{"compound": "Au3F8", "space_group": "P21/c", "system": "O substituting for F (site 1 of 4), 3.12% O", "method": "HISS", "D(E) averaged from about 0.4 eV below to about 0.4 eV above EF [states/eV per atom]": 0.192}
{"compound": "NbSe2", "space_group": "P6_3/mmc", "system": "iridium incorporated on the niobium sublattice (IrNb) (site 2 of 2), substituted fraction x = 1/12", "method": "r2SCAN+D3(BJ)", "D(E) averaged from about 0.4 eV below to about 0.4 eV above EF [states/eV per atom]": 0.581}
{"compound": "CaRh6As4", "space_group": "P-6m2", "system": "phosphorus incorporated on the arsenic sublattice (PAs) (9-fold site), substituted fraction x = 1/12", "method": "HSE06", "D(E) averaged from about 0.4 eV below to about 0.4 eV above EF [states/eV per atom]": 0.343}
{"compound": "ZrGe", "space_group": "C2/c", "method": "LDA", "D(E) averaged from about 0.4 eV below to about 0.4 eV above EF [states/eV per atom]": 0.389}
{"compound": "WNi4", "space_group": "I4/m", "system": "Mo substituting for W, 16.7% Mo", "method": "r²SCAN", "D(E) averaged from about 0.4 eV below to about 0.4 eV above EF [states/eV per atom]": 0.976}
{"compound": "Sc3HfZn4", "space_group": "P4/mmm", "method": "PBEsol", "D(E) averaged from about 0.4 eV below to about 0.4 eV above EF [states/eV per atom]": 0.809}
{"compound": "ScRuGa", "space_group": "P-62m", "system": "neutral Ga vacancy (next to 6 Ru and 3 Sc), 27-atom cell", "method": "HSE06", "D(E) averaged from about 0.4 eV below to about 0.4 eV above EF [states/eV per atom]": 0.426}
{"compound": "Zr5Ge3", "space_group": "P6_3/mcm", "method": "HSE12s", "D(E) averaged from about 0.4 eV below to about 0.4 eV above EF [states/eV per atom]": 0.384}
{"compound": "Ta3Cu", "space_group": "Pm-3n", "system": "neutral Ta-on-Cu antisite, 32-atom cell", "method": "HLE17", "D(E) averaged from about 0.4 eV below to about 0.4 eV above EF [states/eV per atom]": 1.037}
{"compound": "Nb2WSi3C6", "space_group": "P3m1", "system": "neutral niobium on the tungsten site (NbW), supercell of 48 atoms", "method": "PBEsol", "D(E) averaged from about 0.4 eV below to about 0.4 eV above EF [states/eV per atom]": 0.261}
{"compound": "Ru7Ir3", "space_group": "P-6m2", "system": "copper incorporated on the ruthenium sublattice (CuRu) (site 1 of 4), 4.76% Cu-doped", "method": "r²SCAN", "D(E) averaged from about 0.4 eV below to about 0.4 eV above EF [states/eV per atom]": 0.872}
{"compound": "LiPd2", "space_group": "Fd-3m", "system": "copper incorporated on the lithium sublattice (CuLi), substituted fraction x = 1/8", "method": "r²SCAN", "D(E) averaged from about 0.4 eV below to about 0.4 eV above EF [states/eV per atom]": 0.447}
{"compound": "BaPd6Si4", "space_group": "P-6m2", "system": "neutral silicon on the palladium site (SiPd) (11-fold site), supercell of 33 atoms", "method": "HSE06", "D(E) averaged from about 0.4 eV below to about 0.4 eV above EF [states/eV per atom]": 0.337}
{"compound": "Nb3VB4", "space_group": "Pc", "method": "HSE12s", "D(E) averaged from about 0.4 eV below to about 0.4 eV above EF [states/eV per atom]": 0.247}
{"compound": "Ag11CuSn3Sb", "space_group": "Pmm2", "system": "neutral Ag vacancy (site 2 of 6), 32-atom cell", "method": "r²SCAN", "D(E) averaged from about 0.4 eV below to about 0.4 eV above EF [states/eV per atom]": 0.265}
{"compound": "Sn4Ge3", "space_group": "P1", "system": "neutral Li interstitial, 28-atom cell", "method": "HSE06", "D(E) averaged from about 0.4 eV below to about 0.4 eV above EF [states/eV per atom]": 0.114}
{"compound": "Nb4Sn3", "space_group": "I4/mmm", "system": "neutral vacancy on the tin sublattice (VSn) (14-fold site), supercell of 35 atoms", "method": "EV93", "D(E) averaged from about 0.4 eV below to about 0.4 eV above EF [states/eV per atom]": 0.638}
{"compound": "Hf3Fe2Ni", "space_group": "P4/mmm", "system": "neutral nickel on the iron site (NiFe), supercell of 24 atoms", "method": "PBEsol", "D(E) averaged from about 0.4 eV below to about 0.4 eV above EF [states/eV per atom]": 0.812}
{"compound": "Ti6AlSnC2", "space_group": "Fm-3m", "method": "SCAN", "D(E) averaged from about 0.4 eV below to about 0.4 eV above EF [states/eV per atom]": 0.854}
{"compound": "Fe2IrCo2NiGa2", "space_group": "P-4m2", "system": "neutral vacancy on the iridium sublattice (VIr), supercell of 32 atoms", "method": "AM05", "D(E) averaged from about 0.4 eV below to about 0.4 eV above EF [states/eV per atom]": 0.762, "degree of spin polarisation around EF [%]": -41.14, "total magnetization of the cell [μ_B]": 32.64, "maximum local spin moment [μ_B]": 2.733}
{"compound": "Sc4Pt2CuCd", "space_group": "C2/m", "method": "rev-vdW-DF2", "D(E) averaged from about 0.4 eV below to about 0.4 eV above EF [states/eV per atom]": 0.696}
{"compound": "HfN", "space_group": "P63/mmc", "system": "C substituting for N, 1 in 16", "method": "r2SCAN+SOC", "D(E) averaged from about 0.4 eV below to about 0.4 eV above EF [states/eV per atom]": 0.164}
{"compound": "HfCoGe", "space_group": "P-62c", "system": "iridium incorporated on the cobalt sublattice (IrCo) (next to 6 Ge and 3 Hf), substituted fraction x = 1/12", "method": "PBEsol", "D(E) averaged from about 0.4 eV below to about 0.4 eV above EF [states/eV per atom]": 0.450}
{"compound": "Ti6Ir7Al16", "space_group": "Fm-3m", "system": "manganese incorporated on the iridium sublattice (MnIr) (site 1 of 2), substituted fraction x = 1/7", "method": "r²SCAN", "D(E) averaged from about 0.4 eV below to about 0.4 eV above EF [states/eV per atom]": 0.482, "degree of spin polarisation around EF [%]": -22.81, "total magnetization of the cell [μ_B]": 4.065, "maximum local spin moment [μ_B]": 2.745}